DFT results

Calculations on an O atom (bonded to 1 Ga and 2 Zn; 3.00 Å from the defect) at interstitial H (charge -1; as H on metal; nearest metals Zn at 1.7 Å, Ga at 1.7 Å, Zn at 2.7 Å, Ga at 3.2 Å and Ga at 3.2 Å) in amorphous InGaZnO4 with LAK on r2SCAN geometries (remark: such values missed their lab check; a learned potential made the glass; usually not the lowest form at this charge) yield a NQCC C_Q for ¹⁷O of 5.11 MHz.